Calculated properties

formula & symmetry & case & theory & remark & result \\
\hline
Cd4SSe2Te & P-4m2, #115 & at p = 2 GPa & PET-OMAD-S (machine-learned potential) & - & volume 28 Å³ per atom \\
Ga2ZnAuLa & I-4m2, #119 & - & LAK & doubtful: it includes the strain energy of another functional's geometry & energy of formation -0.6 eV per atom \\
Zr2AuGa & P4/mmm & - & LDA & - & volume 18 Å³ per atom \\
SnCu2MgTe4 & P-42m, #111 & - & PET-OMat-S (machine-learned potential) & metallic, and in good metals electrons carry most of the heat; the lattice part leaves out scattering by electrons, so may be too high & lowest optical phonon at the zone centre (negative if imaginary) 41.92 cm⁻¹; mean lattice thermal conductivity at 300 K 5.271 W/(m K); lattice thermal conductivity across the c axis at 300 K 5.506 W/(m K); lattice thermal conductivity along the c axis at 300 K 4.802 W/(m K); mean lattice thermal conductivity at 300 K with a single isotope of each element 5.360 W/(m K) \\
Al2SrAs2 & P63/mmc, #194 & - & GGA-PBEsol & without LO-TO splitting & top optical phonon 413 cm⁻¹ \\
Al5In2Sb7 & R3m, #160 & - & LDA & - & mean electron mass 0.05 electron masses \\
Au2KP2 & I4/mmm, #139 & - & r²SCAN & - & energy of formation -0.2 eV per atom \\
PtTiSe3Te & P3m1, #156 & - & LDA & - & energy of formation -0.7 eV per atom \\
SiGe3S4 & Cm, #8 & - & HSE06+D3(BJ) & - & highest zone-centre vibration of the computed cell 546.7 cm⁻¹; energy of mixing from SiS and GeS in the Cmc21 structure 0.517 meV/atom \\
Ni4CaO8 & R-3m, #166 & under biaxial strain of +1.5% in the (0001) plane, other dimensions fixed & GGA-PBEsol & without LO-TO splitting & top optical phonon 597 cm⁻¹ \\
Cu2Sn & Fm-3m & - & SCAN & - & density of states within about 0.2 eV of the Fermi level 0.373 states/eV per atom; mean Fermi velocity 11.38 10⁵ m/s \\
InCoO4 & P21/c, #14 & - & SevenNet-l3i5 (machine-learned potential) & - & volume 12 Å³ per atom \\